ordered Ta₀.₆Nb₀.₄C(010) surface in Immm, film thickness 8.9 Å
functional: PBEsol
electron work function: 3.6 eV

Nb5Mo4Fe in P4/mmm, (110) surface, 9.0 Å film
functional: HISS
remark: doubtful
electron work function: 4.6 eV

Ca-Ag-Ga compound CaAg₂Ga in Pnma, (100)-oriented surface, film thickness 7.7 Å
functional: PBEsol
electron work function: 2.9 eV

Ba-Sr-Zn-Ga compound Ba₂SrZn₂Ga₂ in R-3m, (11-20)-oriented surface, film thickness 11.2 Å
functional: optB88-vdW
electron work function: 2.9 eV

V3Ru5 in Pbam, (100) surface, 7.8 Å film
functional: r²SCAN
electron work function: 4.2 eV

Sc4Ga2O in I4/mmm, (100) surface, 6.3 Å film
functional: r²SCAN
electron work function: 3.0 eV

Ba-Ca-Mg compound BaCa₂Mg, (110) film, thickness t ≈ 12 Å (ordered-cell indices), La substitution at the outermost Ca sites
functional: PBEsol
electron work function: 2.8 eV

YZn4Ga2 in Cmmm, (110) surface, 7.7 Å film
functional: PBEsol
electron work function: 4.4 eV

LaIr2In2 in I4/mmm, (100) surface, 8.6 Å film
functional: vdW-DF-cx
electron work function: 3.8 eV

Mg2ZrRh in I4/mmm, (100) surface, 10.7 Å film
functional: HISS
electron work function: 3.7 eV

ruthenium iridium oxide (RuIrO₄) in I4₁md, (110)-oriented surface, film thickness 8.9 Å
functional: PBEsol
electron work function: 5.8 eV

yttrium iron chromium silicide (YFeCrSi₂) in I-4m2, (100)-oriented surface, film thickness 5.8 Å
functional: r²SCAN
remark: doubtful
electron work function: 4.1 eV

beryllium tin antimonide (BeSnSb₂), (110) film, thickness t ≈ 11 Å (ordered-cell indices), Bi substitution at the outermost Sb sites
functional: v2-sregTM
electron work function: 4.3 eV

TaCo2Ni, (100) film, about 9 Å thick, with Ru for the outermost Co
functional: HISS
remark: doubtful
electron work function: 4.5 eV

Ga₃B₂NP₄(11-20) surface in R3m, film thickness 5.2 Å
functional: WC
electron work function: 5.2 eV

CaGa4 in C2/m, (010) surface, 9.1 Å film
functional: r2SCAN+SOC
electron work function: 4.1 eV

iridium boride (IrB), (11-20) film, thickness of about 14 Å, with substitution of the outermost Ir by Rh
functional: LDA
electron work function: 5.2 eV

ScAsTe(100) surface in P4/nmm, film thickness 9.7 Å
functional: r2SCAN+SOC
electron work function: 4.7 eV

Bi₂AsS(11-20) surface in R-3m, film thickness 8.0 Å
functional: PBEsol
remark: doubtful
electron work function: 4.2 eV

Zr2PtGe, (010) film, about 8 Å thick (on the ordered crystal's own axes)
functional: LDA
electron work function: 3.8 eV

titanium niobium aluminum nitride (TiNbAlN) in P-6m2, (11-20)-oriented surface, film thickness 4.5 Å
functional: r2SCAN+SOC
electron work function: 3.6 eV

scandium zirconium phosphide (ScZr₂P) in Cmcm, (010)-oriented surface, film thickness 10.4 Å
functional: r²SCAN
electron work function: 3.8 eV

SrMgPt2Si2 in P-3m1, (11-20) surface, 8.5 Å film
functional: TM
electron work function: 3.8 eV

copper zinc arsenide (CuZnAs) in P-3m1, (0001)-oriented surface, film thickness 21.6 Å
functional: HSE06
electron work function: 5.4 eV